Formula; Symmetry; System; Method; Result
HfSn2S2Se4; C2/m; -; HLE17; computed minimum vertical band gap 0.967 eV
Sc₃Rh₂; -; film, in (0001) orientation,, with a thickness of about 11 Å; DFT-PBEsol; computed bandgap 0.00 eV